{"compound": "ordered Hf0.25Ti0.75O2", "space_group": "Cmmm", "system": "neutral hafnium-on-titanium antisite (site 1 of 2), 24-site supercell", "method": "DFT-PBEsol", "mean outward shift of the defect site's first shell of neighbours [Å]": 0.086, "largest shift of a host atom [Å]": 0.114}
{"compound": "CoSSb", "space_group": "P213", "system": "neutral antimony-on-sulfur antisite, 24-site supercell", "method": "DFT-r2SCAN", "mean outward shift of the defect site's first shell of neighbours [Å]": 0.117, "largest shift of a host atom [Å]": 0.135}
{"compound": "Pt2Si", "space_group": "Fmmm", "system": "neutral vacancy on the platinum sublattice, (110)-oriented, in-plane biaxial strain of +1.2%, supercell size 24 atoms", "method": "DFT-PBEsol", "mean outward shift of the defect site's first shell of neighbours [Å]": -0.036, "largest shift of a host atom [Å]": 0.072}
{"compound": "CuO2Zn", "space_group": "Pmma", "system": "neutral copper-on-zinc antisite, 32-site supercell", "method": "DFT-PBEsol", "mean outward shift of the defect site's first shell of neighbours [Å]": -0.013, "largest shift of a host atom [Å]": 0.250}
{"compound": "ordered Ta0.75Nb0.25C", "space_group": "P4/mmm", "system": "neutral vacancy on the tantalum sublattice (site 2 of 2), 32-site supercell", "method": "DFT-PBE", "mean outward shift of the defect site's first shell of neighbours [Å]": 0.031, "largest shift of a host atom [Å]": 0.086}
{"compound": "CuPt-ordered InGaSb2", "space_group": "R3m", "system": "neutral Ga-on-Sb antisite (next to 1 Ga and 3 In), 28-atom cell", "method": "DFT-PBE", "mean outward shift of the defect site's first shell of neighbours [Å]": -0.155, "largest shift of a host atom [Å]": 0.199}
{"compound": "triclinic P4Ru", "system": "neutral vacancy on the ruthenium sublattice (site 1 of 2), 30-site supercell", "method": "DFT-PBE", "mean outward shift of the defect site's first shell of neighbours [Å]": 0.012, "largest shift of a host atom [Å]": 0.139}
{"compound": "MoNbSe2Te2", "space_group": "P-6m2", "system": "neutral tellurium-on-selenium antisite, 24-site supercell", "method": "rev-vdW-DF2", "mean outward shift of the defect site's first shell of neighbours [Å]": 0.106, "largest shift of a host atom [Å]": 0.113}
{"compound": "Co2Fe3Ni", "space_group": "P4/mmm", "system": "neutral vacancy on the nickel sublattice, 24-site supercell", "method": "DFT-PBEsol", "mean outward shift of the defect site's first shell of neighbours [Å]": -0.046, "largest shift of a host atom [Å]": 0.094}
{"compound": "GaInPSb", "space_group": "P3m1", "system": "neutral antimony-on-phosphorus antisite, -2.4% biaxial strain in the (0001) plane of the ordered structure, 36-atom supercell", "method": "DFT-PBE", "mean outward shift of the defect site's first shell of neighbours [Å]": 0.201, "largest shift of a host atom [Å]": 0.241}
{"compound": "K2O4W", "space_group": "C2/m", "system": "neutral vacancy on the oxygen sublattice (site 1 of 3), 28-site supercell", "method": "DFT-r2SCAN", "mean outward shift of the defect site's first shell of neighbours [Å]": 0.283, "largest shift of a host atom [Å]": 0.376}
{"compound": "PbCdTe2", "space_group": "R-3m", "system": "neutral Pb-on-Te antisite, 28-atom cell", "method": "DFT-PBE", "mean outward shift of the defect site's first shell of neighbours [Å]": 0.050, "largest shift of a host atom [Å]": 0.214}
{"compound": "In2PAs", "space_group": "P-4m2", "system": "neutral P-on-In antisite, 32-atom cell", "method": "DFT-PBE", "mean outward shift of the defect site's first shell of neighbours [Å]": -0.128, "largest shift of a host atom [Å]": 0.160}
{"compound": "O3-type NaCrS2", "space_group": "R-3m", "system": "neutral S vacancy, 28-atom cell", "method": "DFT-r2SCAN", "mean outward shift of the defect site's first shell of neighbours [Å]": 0.034, "largest shift of a host atom [Å]": 0.042}
{"compound": "ordered PdTe0.5Se1.5", "space_group": "P21", "system": "neutral vacancy on the selenium sublattice (site 2 of 3), 24-site supercell", "method": "DFT-PBE", "mean outward shift of the defect site's first shell of neighbours [Å]": -0.096, "largest shift of a host atom [Å]": 0.670}
{"compound": "N2TaW", "space_group": "Imm2", "system": "neutral vacancy on the tantalum sublattice, 32-site supercell", "method": "DFT-PBEsol", "mean outward shift of the defect site's first shell of neighbours [Å]": 0.049, "largest shift of a host atom [Å]": 0.087}
{"compound": "GeHfO8Sn2", "space_group": "Pm", "system": "neutral vacancy on the tin sublattice (site 1 of 2), 24-site supercell", "method": "DFT-PBE", "mean outward shift of the defect site's first shell of neighbours [Å]": 0.106, "largest shift of a host atom [Å]": 0.290}
{"compound": "Al2AsGa3P4", "space_group": "Imm2", "system": "neutral aluminum-on-phosphorus antisite (next to 3 Al and 1 Ga), 30-site supercell", "method": "DFT-PBE", "mean outward shift of the defect site's first shell of neighbours [Å]": 0.130, "largest shift of a host atom [Å]": 0.183}
{"compound": "LaRu2Si2", "space_group": "I4/mmm", "system": "neutral Si vacancy, 25-atom cell", "method": "DFT-PBEsol", "mean outward shift of the defect site's first shell of neighbours [Å]": -0.059, "largest shift of a host atom [Å]": 0.084}
{"compound": "NaSbSeTe", "space_group": "R3m", "system": "neutral Se-on-Sb antisite, 28-atom cell", "method": "DFT-PBEsol", "mean outward shift of the defect site's first shell of neighbours [Å]": 0.074, "largest shift of a host atom [Å]": 0.186}
{"compound": "GaInNSb", "space_group": "R3m", "system": "neutral indium-on-gallium antisite, 28-site supercell", "method": "DFT-PBEsol", "mean outward shift of the defect site's first shell of neighbours [Å]": 0.135, "largest shift of a host atom [Å]": 0.176}
{"compound": "ordered W0.5Mo0.5Si2", "space_group": "Cmme", "system": "neutral vacancy on the silicon sublattice (next to 1 Mo, 5 Si and 4 W), 36-site supercell", "method": "DFT-PBEsol", "mean outward shift of the defect site's first shell of neighbours [Å]": -0.032, "largest shift of a host atom [Å]": 0.168}
{"compound": "Mo2NbS8W", "space_group": "Pmm2", "system": "neutral vacancy on the sulfur sublattice (site 4 of 4), 24-site supercell", "method": "PBE+D3(BJ)", "mean outward shift of the defect site's first shell of neighbours [Å]": -0.052, "largest shift of a host atom [Å]": 0.092}
{"compound": "spinel Lu2MnS4", "system": "neutral vacancy on the lutetium sublattice, 28-site supercell", "method": "DFT-PBEsol", "mean outward shift of the defect site's first shell of neighbours [Å]": 0.110, "largest shift of a host atom [Å]": 0.160}
{"compound": "MoS3SeW", "space_group": "P3m1", "system": "neutral vacancy on the tungsten sublattice (site 1 of 2), 36-site supercell", "method": "PBE+D3(BJ)", "mean outward shift of the defect site's first shell of neighbours [Å]": 0.031, "largest shift of a host atom [Å]": 0.080}
{"compound": "GeO8Ti3", "space_group": "C2/m", "system": "neutral vacancy on the germanium sublattice, 48-site supercell", "method": "DFT-r2SCAN", "mean outward shift of the defect site's first shell of neighbours [Å]": 0.192, "largest shift of a host atom [Å]": 0.240}
{"compound": "CSi", "space_group": "P3m1", "system": "neutral vacancy on the silicon sublattice (site 1 of 3), 24-site supercell", "method": "DFT-PBE", "mean outward shift of the defect site's first shell of neighbours [Å]": 0.266, "largest shift of a host atom [Å]": 0.283}
{"compound": "Hf4N6NbZr", "space_group": "P3m1", "system": "neutral niobium-on-hafnium antisite (site 3 of 4), 36-site supercell", "method": "DFT-r2SCAN", "mean outward shift of the defect site's first shell of neighbours [Å]": 0.053, "largest shift of a host atom [Å]": 0.093}
{"compound": "RuB2", "space_group": "Pmmn", "system": "neutral B-on-Ru antisite, 24-atom cell", "method": "DFT-r2SCAN", "mean outward shift of the defect site's first shell of neighbours [Å]": -0.074, "largest shift of a host atom [Å]": 0.123}
{"compound": "vacancy-ordered double perovskite Br6Cs2Sn", "space_group": "Fm-3m", "system": "neutral vacancy on the tin sublattice, 36-site supercell", "method": "DFT-PBEsol", "remark": "doubtful: the run may have ended in a false, metastable or unconverged electronic or spin state", "mean outward shift of the defect site's first shell of neighbours [Å]": -0.171, "largest shift of a host atom [Å]": 1.177}
{"compound": "GaIn2N9Sc6", "space_group": "P-31m", "system": "neutral vacancy on the nitrogen sublattice (site 3 of 3), 36-site supercell", "method": "DFT-PBE", "mean outward shift of the defect site's first shell of neighbours [Å]": 0.109, "largest shift of a host atom [Å]": 0.111}
{"compound": "α-cristobalite O2Si", "space_group": "P41212", "system": "neutral vacancy on the oxygen sublattice, 24-site supercell", "method": "DFT-PBE", "mean outward shift of the defect site's first shell of neighbours [Å]": -0.298, "largest shift of a host atom [Å]": 0.785}